compound & system & method & bond length averaged over the stretching bonds [angstrom] \\
\hline
(0001) surface of β-Si3N4 bearing 6.0 NH2 and 6.0 NH per square nanometer & band of the Si-N stretch of NH2 bonded to Si (mixed with the motion of the slab's own bonds; the lower in wavenumber of 2 such; one mode per cell) at the reacting site before the step N-H* + N-Hf(NH2)3* → (N)2Hf(NH2)2* + NH3 (earlier: HfCl4 binds at N-H and loses Cl as HCl, then NH3 replaces the grafted group's Cl with NH2, releasing HCl (three times)), slab model with a cell area of 1.5 nm² & rev-vdW-DF2 & 1.758 \\